DFT results

When an ordered alloy with C on 1 of 8 In sites in InP in F-43m (neutral In7CP8 cell of symmetry F-43m, in shear on (111) along [11-2], other stresses relaxed) is calculated with DFT (PBEsol) (remark: not checked against measurements; earlier instabilities weren't tested), the ideal shear strength (ISS) taken as the first peak in true stress is 1.92 GPa and the engineering shear strain γ at the ideal shear strength is 16.1 %. When AlN in P63mc (wurtzite structure, in shear on (0001) along [2-1-10], other stresses relaxed) is calculated with DFT (PBEsol) (remark: the same calculation in r2SCAN missed its lab check), the ideal shear strength (ISS) taken as the first peak in true stress is 17.5 GPa. We ran DFT (PBEsol) on an ordered alloy with germanium at a site fraction x = 1/8 on the silicon sublattice of silicon in Fd-3m (neutral Si₇Ge supercell, space group P-43m, (111)[11-2] shear, all other stress components relaxed) (remark: not checked against measurements; earlier instabilities weren't tested) and found that its ideal shear strength (ISS) taken as the first peak in true stress is 6.45 GPa, its engineering shear strain γ at the ideal shear strength is 28 % and its change in ideal shear strength relative to the pure host is -3.7 %.